BaSrSc2F10 (space group C2) by GGA-PBEsol => V/N 17.9 Å³ per atom
monoclinic nickel thallium selenide (NiTlSe) (space group C2/m, monoclinic) by GGA-PBEsol => minimum optical phonon frequency ω_min at the Γ point (imaginary modes negative) 51.65 cm-1
tetragonal SnCs2Br4I2 (space group I4/mmm, tetragonal), cell parameters taken from Cs2SnCl4I2 by r²SCAN => bulk modulus B 20 GPa
tetragonal Mn-Au compound Mn2Au3 (space group I4/mmm, tetragonal) by revTPSS (remark: doubtful: it includes the strain energy of another functional's geometry) => formation enthalpy -0.07 eV/atom
Sn6S2SeTe3 (space group C2/m) by GGA-PBEsol => formation enthalpy -0.36 eV/atom
orthorhombic VSc2AsO8 (space group Amm2, orthorhombic), +2.25% (001) biaxial strain by GGA-PBEsol => median optical excitation energy 6.858 eV, avg. in-plane stress (+ = tension) 3.885 GPa
Na2InH5 (space group P4/mmm) by LDA (remark: doubtful: the cell is unstable against strain in DFT) => elastic stiffness coefficient c11 40.11 GPa, elastic stiffness coefficient c12 -0.19 GPa, elastic stiffness coefficient c13 10.78 GPa, elastic stiffness coefficient c33 83.78 GPa, elastic stiffness coefficient c44 -13.23 GPa
Mn6C2O (space group P42/mnm) by CHGNet 0.3.0 (machine-learned potential) (remark: without LO-TO splitting) => top zone-centre optical mode 680 cm-1
ZrSi5N8 (space group F-43m), on the lattice of GeSi5N8 by GGA-PBEsol => CBM effective mass 0.52 m_e
orthorhombic strontium gold silicide (SrAuSi2) (space group Cmcm, orthorhombic) by HSE => formation enthalpy -0.42 eV/atom
MnCoSn2 (space group P6/mmm), spins parallel by LDA => largest atomic spin magnetic moment 1.960 μB
trigonal copper lanthanum arsenide (Cu3LaAs2) (space group P-3m1, trigonal) by GGA-PBEsol => formation enthalpy -0.55 eV/atom
tetragonal Sc-Cr-Ni compound Sc2CrNi9 (space group P4/mmm, tetragonal), uniaxial [001] strain of +1.5% by BEEF-vdW => magnetization M 0.09 μB per atom
Mg2SnSiN4 (space group I-42m), -0.5% uniaxial strain along [001] by GGA-PBEsol => absorption edge at α = 10 μm⁻¹ 3.354 eV, reflectance R at λ = 589 nm 19.87 %, optical constant n at 589 nm 2.602, k (589 nm) 0.124, optical constant n at 193 nm 2.433, k (193 nm) 1.153
ScGeSbTe4 (space group R3m) by r2SCAN+rVV10 => average DOS within approximately ±0.2 eV of the Fermi level 0.095 states/eV per atom
orthorhombic Cd2SeTe (space group Pmmn, orthorhombic) by GGA-PBEsol => reflectance R at λ = 589 nm 39.42 %, optical constant n at 589 nm 4.255, k (589 nm) 0.694, optical constant n at 193 nm 1.136, k (193 nm) 1.571
tetragonal Ni-Cu-Al compound NiCu3Al (space group I4mm, tetragonal), pressurized to 2.5 GPa by LDA => calculated bandgap energy 0.00 eV
trigonal SnMg2S2Te (space group P3m1, trigonal) by r²SCAN => calculated smallest valence-to-conduction band gap at the same k-point 1.885 eV
monoclinic chromium titanium oxide (Cr2Ti3O8) (space group C2/m, monoclinic) by GGA-PBEsol => calculated bandgap energy 0.00 eV
trigonal Pt3ZrSe5Te3 (space group P3m1, trigonal) by r2SCAN+rVV10 => density 8.523 g/cm^3, mean nearest-neighbour distance 2.636 Å, a-axis lattice constant 3.827 Å, c lattice constant 22.33 Å, average of the 6 shortest interatomic distances from the Zr site 2.881 Å
triclinic GaAlAu2SSe3 (space group P1, triclinic) by LDA => calculated bandgap energy 0.86 eV
tetragonal calcium rhodium iron germanide (CaRhFeGe2) (space group I-4m2, tetragonal) by PBEsol+DMFT => largest long-lived d-shell local moment in the paramagnetic state 0.693 μB, max. instantaneous d moment 1.886 μB, quasiparticle mass enhancement factor m*/m_b 1.604
triclinic yttrium bismuth selenide (Y4Bi2Se9) (space group P-1, triclinic) by HSE06+D3(BJ) => calculated bandgap energy 2.34 eV
Ca6SO2F6 (space group P-31m) by rVV10 => bulk modulus B 83 GPa